Formula & Theory & Remark & Result \\
\hline
vanadium aluminum carbide (0001) [P6$_3$/mmc]/LaRh$_2$(111) [Fd$\bar{3}$m] interface & r2SCAN+rVV10 & - & work of separation 3.10 J/m²; shortest distance across 2.33 Å; contact potential 1.72 eV \\
CuBSe$_2$(101) [I$\bar{4}$2d]/zirconia(100) [P4$_2$/nmc] interface & r2SCAN+rVV10 & - & work of separation 0.81 J/m²; shortest distance across 1.94 Å; interface dipole 1.04 eV \\
tantalum nitride (11$\bar{2}$0) [P$\bar{6}$m2]/HZO(102) [P2$_1$] [ferroelectric hafnia (210)] interface & r2SCAN+rVV10 & this method failed a lab check: work of separation & work of separation 2.28 J/m² \\
FeCo(110) [Pm$\bar{3}$m]/tungsten diselenide (0001) [P6$_3$/mmc] interface & r2SCAN+rVV10 & this method failed a lab check: work of separation & work of separation 0.97 J/m² \\
yttrium dodecaboride (110) [Fm$\bar{3}$m]/lithium iodide (110) [Fm$\bar{3}$m] interface & r2SCAN+rVV10 & this method failed a lab check: work of separation & work of separation 0.72 J/m² \\
dysprosium oxide (110) [Ia$\bar{3}$]/magnesium scandium sulfide (110) [Fd$\bar{3}$m] interface & r2SCAN+rVV10 & - & work of separation 1.25 J/m²; shortest distance across 1.89 Å; interface dipole -1.33 eV \\
nickel(111) [Fm$\bar{3}$m]/ThNi$_2$(0001) [P6/mmm] interface & r2SCAN+rVV10 & - & work of separation 4.12 J/m²; shortest distance across 2.40 Å; contact potential 0.37 eV \\
silver aluminum selenide (101) [I$\bar{4}$2d]/cadmium selenide (110) [F$\bar{4}$3m] interface & r2SCAN+rVV10 & - & work of separation 0.37 J/m²; shortest distance across 2.42 Å; interface dipole 0.36 eV \\
lutetium(10$\bar{1}$0) [P6$_3$/mmc]/iridium trifluoride (01$\bar{1}$2) [R$\bar{3}$c] interface & r2SCAN+rVV10 & this method failed a lab check: work of separation & work of separation 7.70 J/m² \\
carbon(0001) [P6$_3$/mmc]/chromium monoboride (010) [Cmcm] interface & r2SCAN+rVV10 & - & work of separation 1.16 J/m²; shortest distance across 2.21 Å; contact potential -0.15 eV \\
lanthanum oxybromide (001) [P4/nmm]/zirconia(001) [P4$_2$/nmc] interface & r2SCAN+rVV10 & - & work of separation 0.21 J/m²; shortest distance across 2.98 Å; interface dipole -0.21 eV \\
YCu$_5$(10$\bar{1}$0) [P6/mmm]/calcium carbonate (10$\bar{1}$4) [R$\bar{3}$c] interface & r2SCAN+rVV10 & this method failed a lab check: work of separation & work of separation 1.29 J/m² \\
lithium nitride (10$\bar{1}$0) [P6/mmm]/silicon nitride (10$\bar{1}$0) [P31c] interface & r2SCAN+rVV10 & - & work of separation 3.41 J/m²; shortest distance across 1.66 Å; interface dipole -1.30 eV \\
Fd-3m Fe3O4(100) on Fm-3m Al(100) & r2SCAN+rVV10 & - & work of separation 2.07 J/m²; shortest distance across 1.78 Å; contact potential 0.51 eV \\
diiridium phosphide (110) [Fm$\bar{3}$m]/NaInSe$_2$(10$\bar{1}$4) [R$\bar{3}$m] interface & r2SCAN+rVV10 & this method failed a lab check: work of separation & work of separation 1.29 J/m² \\
P4/mmm TiAl(110) on Cmcm BaZnOS(010) & r2SCAN+rVV10 & this method failed a lab check: work of separation & work of separation 0.97 J/m² \\
AlInAs$_2$(001) [P$\bar{4}$m2] [zincblende (100)]/zinc diphosphide (001) [P4$_3$2$_1$2] interface & r2SCAN+rVV10 & - & work of separation 0.55 J/m²; shortest distance across 2.56 Å; interface dipole 0.05 eV \\
Cc Cu2GeSe3(010) on Fd-3m La2Hf2O7(110) & r2SCAN+rVV10 & - & work of separation 0.82 J/m²; shortest distance across 1.80 Å; interface dipole 1.06 eV \\
magnesium germanium arsenide (100) [I$\bar{4}$2d]/gallium(II) sulfide (0001) [P6$_3$/mmc] interface & r2SCAN+rVV10 & - & work of separation 0.20 J/m²; shortest distance across 2.77 Å; interface dipole 0.26 eV \\
zirconium dihydride (101) [I4/mmm]/yttrium nitride (100) [Fm$\bar{3}$m] interface & r2SCAN+rVV10 & this method failed a lab check: work of separation & work of separation 1.08 J/m² \\
vanadium(100) [Im$\bar{3}$m]/NbIr$_3$(100) [Pm$\bar{3}$m] interface & r2SCAN+rVV10 & - & work of separation 5.47 J/m²; shortest distance across 2.39 Å; contact potential -1.29 eV \\
tungsten mononitride (10$\bar{1}$0) [P$\bar{6}$m2]/iridium oxide (110) [P4$_2$/mnm] interface & r2SCAN+rVV10 & - & work of separation 1.77 J/m²; shortest distance across 1.95 Å; contact potential -1.02 eV \\
rhenium(0001) on top of Pb-terminated lead titanate (100) & r2SCAN+rVV10 & this method failed a lab check: a work of adhesion's change between two substrates & work of separation 1.03 J/m²; work of adhesion (at most twice the metal's surface energy) 1.03 J/m²; contact angle 133 degrees \\
niobium phosphide (103) [I4$_1$md]/nickel monosilicide (001) [Pnma] interface & r2SCAN+rVV10 & - & work of separation 2.95 J/m²; shortest distance across 2.24 Å; contact potential 0.42 eV \\